monoclinic Sr2NiRuGa6 (C2/m)
functional: r²SCAN
bulk elastic modulus: 80 GPa